DFT results

r2SCAN, with independent particles run on Re2N [P63/mmc], gap: HSE06, wavelength: 365, period: 100, width: 30, height: 220 finished: refractive index n of the film at 365 nm = 3.91, imaginary part of the film's refractive index at 365 nm = 2.45
PBEsol, with independent particles run on Tm3Ru2Ge3 [Cmcm], gap: HSE06, wavelength: 365, period: 100, width: 30, height: 150 finished: refractive index n of the film at 365 nm = 2.76, imaginary part of the film's refractive index at 365 nm = 2.31
r2SCAN with the gap of G₀W₀@r2SCAN, with independent particles run on Ba3 Ge6 N4 O9 [P3, no. 143], gap: G0W0, wavelength: 365, pitch: 164, height: 292 finished: refractive index n of the film at 365 nm = 1.85, imaginary part of the film's refractive index at 365 nm = 0.00
r2SCAN+D4, with independent particles run on rhombohedral antimony tritelluride, gap: own, wavelength: 365, period: 100, width: 30, height: 150 finished: refractive index n of the film at 365 nm = 1.12, imaginary part of the film's refractive index at 365 nm = 3.88
r2SCAN with the gap of G₀W₀@r2SCAN, with independent particles run on TiTaSbO6 [P-1], gap: G0W0, wavelength: 365, pitch: 164, height: 292 finished: refractive index n of the film at 365 nm = 2.45, imaginary part of the film's refractive index at 365 nm = 0.00
r2SCAN, with independent particles run on Cs3 H5 Mn1 [I4/mcm, no. 140], gap: own, wavelength: 365, period: 100, width: 30, height: 150 finished: refractive index n of the film at 365 nm = 2.01, imaginary part of the film's refractive index at 365 nm = 0.28
PBEsol, with independent particles run on Al2 Ni1 Sc1 [Cmcm, no. 63], gap: HSE06, wavelength: 365, period: 100, width: 30, height: 150 finished: refractive index n of the film at 365 nm = 2.47, imaginary part of the film's refractive index at 365 nm = 2.35
r2SCAN, with independent particles run on C40 vanadium disilicide [P6_422, no. 181], gap: HSE06, wavelength: 365, period: 100, width: 30, height: 150 finished: refractive index n of the film at 365 nm = 3.98, imaginary part of the film's refractive index at 365 nm = 1.82
PBEsol, with independent particles run on Co1 Ge1 Sc2 Si1 [C2/m, no. 12], gap: HSE06, wavelength: 365, period: 100, width: 30, height: 150 finished: refractive index n of the film at 365 nm = 2.52, imaginary part of the film's refractive index at 365 nm = 2.20
PBEsol, with independent particles run on Co3 Pd4 [R-3m, no. 166], gap: HSE06, wavelength: 365, period: 100, width: 30, height: 150 finished: refractive index n of the film at 365 nm = 1.41, imaginary part of the film's refractive index at 365 nm = 3.20
r2SCAN, with independent particles run on Zr4Ag2O [Fd-3m], gap: HSE06, wavelength: 365, period: 100, width: 30, height: 150 finished: refractive index n of the film at 365 nm = 2.39, imaginary part of the film's refractive index at 365 nm = 2.70
PBEsol, with independent particles run on inverse perovskite Ti3InN, gap: HSE06, wavelength: 365, period: 100, width: 30, height: 150 finished: refractive index n of the film at 365 nm = 2.27, imaginary part of the film's refractive index at 365 nm = 2.39
r2SCAN, with independent particles run on Ba2 Cu1 Ga1 [R3m, no. 160], gap: HSE06, wavelength: 365, period: 100, width: 30, height: 150 finished: refractive index n of the film at 365 nm = 1.54, imaginary part of the film's refractive index at 365 nm = 1.34
r2SCAN+rVV10, with independent particles run on Al1 Y5 [C2/m, no. 12], gap: HSE06, wavelength: 365, period: 100, width: 30, height: 150 finished: refractive index n of the film at 365 nm = 1.65, imaginary part of the film's refractive index at 365 nm = 2.69
r2SCAN with the gap of HSE06, with independent particles run on La1 O1 Sb1 Zn1 [P4/nmm, no. 129], gap: HSE06, wavelength: 365, period: 100, width: 30, height: 225 finished: refractive index n of the film at 365 nm = 4.59, imaginary part of the film's refractive index at 365 nm = 1.92
r2SCAN with the gap of G₀W₀@r2SCAN, with independent particles run on Ga1 P1 S1 Zn1 [R3m, no. 160], gap: G0W0, wavelength: 365, period: 100, width: 30, height: 150 finished: refractive index n of the film at 365 nm = 3.23, imaginary part of the film's refractive index at 365 nm = 0.11